Calculated properties

Formula	Case	Method	Remark	Result
bare Co(0001)	reaction CoCp(CO)2 → C7H4CoO2* + H* (by C-H scission; CoCp(CO)2 = dicarbonyl(cyclopentadienyl)cobalt), 0.84 nm² cell, gas at 10 Pa	transition-state theory on rev-vdW-DF2//r2SCAN+rVV10	this method missed its lab check on sticking probabilities; other bonds change too; with estimated vibrations	common logarithm of the rate coefficient for the reverse process (per second) at 250 °C 10.0
β-Si<sub>3</sub>N<sub>4</sub>(0001) slab with coverages of 6.0 nm⁻² for Si-H and 6.0 nm⁻² for NH	reaction Si-H* + MoCl5 → Si-Cl* + MoHCl4, lateral cell area 1.50 nm², under 10 Pa of gas	transition-state theory on optB88-vdW//r2SCAN+rVV10	r2SCAN+rVV10 missed its lab check on sticking probabilities; with estimated vibrations	common logarithm of the rate coefficient for the reverse process (per second) at 250 °C 2.5; log10 of the reaction probability per surface collision at 250 °C -9.1
amorphous Al2O3 with 7.2 OH per nm²	reaction O-H* + MoCl5 → O-MoCl4* + HCl at a full inhibitor layer of FC6H4NH2 (bound by FC6H4NH2 + OH* → C6H5NF* + H2O; 3.6 per nm²), less one molecule per cell,, 1.11 nm² cell, gas at 10 Pa	transition-state theory on HSE06-D3(BJ)//r2SCAN+rVV10	not checked against measurements; one patch of a glass that a learned potential made; other bonds change too; the slab has a lower form; with estimated vibrations	common logarithm of the rate coefficient for the reverse process (per second) at 400 °C 11.4
Si(100)-(2×1), with one NH2 and one H on each dimer, and every NH2 on the same side of the row	reaction Si-H* + MoCl5 → Si-Cl* + MoHCl4 at a full inhibitor layer of butanethiol (bound by BuSH + NH2* → C4H9S* + NH3; 3.4 per nm²), 1.18 nm² cell, gas at 10 Pa	transition-state theory on HSE06-D3(BJ)//r2SCAN+rVV10	not checked against measurements; from a constrained structure, not a true saddle; the true top may be higher; with estimated vibrations	common logarithm of the rate coefficient for the reverse process (per second) at 400 °C 7.3; log10 of the reaction probability per surface collision at 400 °C -5.1
disordered RuO<sub>2</sub> adlayer on Ru(0001) with surface OH coverage of 3.8 per nm² (model of native RuOx on Ru)	reaction C3H9OSi* + H2 → C3H10OSi + H* at a full inhibitor layer of (dimethylamino)trimethylsilane (bound by SiMe3(NMe2) + H* → SiC3H9* + C2H7N; 2.5 per nm²), lateral cell area 1.57 nm², under 10 Pa of gas	transition-state theory on r2SCAN+rVV10	this method missed its lab check on layers' densities and losses; an unconfirmed saddle; one patch of a glass that a learned potential made; the saddle covers only part of the step; the top comes before the co-reactant splits; with estimated vibrations	common logarithm of the rate coefficient for the reverse process (per second) at 250 °C 5.3; log10 of the reaction probability per surface collision at 250 °C -5.5
bare Cu(111) slab	reaction [C4H9S]* + Cu(hfac)2 → hfac* + [C4H9S]Cu(hfac)* (Cu(hfac)2 = bis(hexafluoroacetylacetonato)copper) at a full inhibitor layer of butanethiol (bound by BuSH → C4H9S* + ½ H2; 6.1 per nm²), lateral cell area 1.48 nm², under 10 Pa of gas	transition-state theory on rev-vdW-DF2//r2SCAN+rVV10	not checked against measurements; a higher saddle may lie on the way; a product has no bond to the surface, and might desorb; a surface atom is drawn up, over an unknown barrier; an inhibitor lifts off the surface, over an unknown barrier; from a constrained structure, not a true saddle; includes a rearrangement of the surface; the top may be a constrained point on the way into the layer; with estimated vibrations	common logarithm of the rate coefficient for the reverse process (per second) at 250 °C 2.3
bare Mo(110)	reaction Ta(NtBu)(NMe2)3 → Ta(NtBu)(NMe2)2* + NMe2* (Ta(NtBu)(NMe2)3 = (tert-butylimido)tris(dimethylamido)tantalum) at a full inhibitor layer of aniline (bound by aniline → C6H6N* + ½ H2; 2.6 per nm²), less one molecule per cell,, 1.54 nm² cell, gas at 10 Pa	transition-state theory on r2SCAN+rVV10	not checked against measurements; from a constrained structure, not a true saddle; with estimated vibrations	common logarithm of the rate coefficient for the reverse process (per second) at 250 °C 4.9
OH-terminated wz-CoO(0001), 5.7 bridge-bonded OH per nm², a model for cobalt's native oxide	reaction C6H11O* + H2O → C6H12O + OH* at a full inhibitor layer of 3-hexyne (bound by hexyne + H* → C6H11*; 2.8 per nm²), lateral cell area 1.40 nm², under 10 Pa of gas	transition-state theory on rev-vdW-DF2//r2SCAN+rVV10	r2SCAN+rVV10 missed its lab check on layers' densities and losses; a higher saddle may lie on the way; the top comes before the co-reactant splits; this method nearly closes the oxide's gap	common logarithm of the rate coefficient for the reverse process (per second) at 250 °C 8.4; log10 of the reaction probability per surface collision at 250 °C -10.5